First-principles data

compound; space group; theory; remark; net magnetization [μB/atom]
TiMnCa4O8; P-1; r²SCAN+U; -; 0.00
HgCu2SiTe2S2; C2; r²SCAN+rVV10; -; 0.00
TaTiN2; P4/mmm; r2SCAN; -; 0.00
Al3Fe; P4_2/mnm; r2SCAN; -; 0.00
K2NiF4-type SnBa2O4; -; HSE06+D3; -; 0.00
Y2SrSe4; Pnma; r2SCAN; -; 0.00
TaSc3N4; Pm-3m; r2SCAN; -; 0.00
WHo6O12; R-3; r2SCAN; 4f moments left out; 0.00
Ru2FeSi; Fm-3m; PBEsol; -; 0.93
Fe8CoCd3O16; P-4m2; r²SCAN+U; -; 0.00
Mo7W5; P2/m; r2SCAN; -; 0.00
HfSrP2; I-42d; r2SCAN; -; 0.00
hexagonal Sb2Te; P-3m1; r²SCAN+rVV10; -; 0.00
PbZr2Si3; Pmmn; r2SCAN; -; 0.00
CaBa2As2; Ibam; r²SCAN+rVV10; -; 0.00
Fe2ZnCu6Ge3S12; I-4; r2SCAN; -; 0.00
W2BaO6; Cmcm; r²SCANh; -; 0.11
Rh3Sc2Ge5; Cmc2_1; r2SCAN; -; 0.00
SnAl3La2; P6/mmm; r2SCAN; -; 0.00
FeB-type PtY; -; r²SCAN+rVV10; -; 0.00
Ce5Si3; P6_3/mcm; r2SCAN; -; 0.97
UCaLiF8; I-4; r²SCAN+U; the magnetic order is undecided; 0.09
Al2ZnGeN4; Pmn2_1; r2SCAN; -; 0.00
NiMo2WB3; Cmcm; LDA; -; 0.00